DFT results

When a Zn atom (bonded to 4 O; 3.01 Å from the defect) at an O vacancy holding one H (charge -1; as H on metal; the missing O was bonded to 3 Ga; nearest metals Ga at 1.5 Å, Ga at 1.7 Å, Ga at 2.1 Å, Zn at 3.6 Å and Ga at 3.6 Å) in amorphous Ga-Zn oxide (Ga:Zn = 2:1) is calculated with HSE06 on r2SCAN geometries (remark: such values missed their lab check; a learned potential made the glass; metals trap two of the electrons), the quadrupole coupling C_Q of ⁶⁷Zn is 17.6 MHz.

We ran r2SCAN+rVV10 on the band of the O-H stretch of weakly hydrogen-bonded OH bonded to Si (2 modes per cell) at the reacting site after the step O-H* + HfCl4 → O-HfCl3* + HCl on α-cristobalite SiO₂(101) slab bearing 4.9 single silanols (≡Si-OH) per square nanometer of surface (1.6 nm² surface cell) (remark: the product may have lower forms) and found that its mean length of the stretching bonds is 0.963 Å, its Cartesian force constant between the bond's two atoms (along the bond) is 49.1 eV/Å² and its hydrogen-bond length from H to Cl or O is 2.54 Å.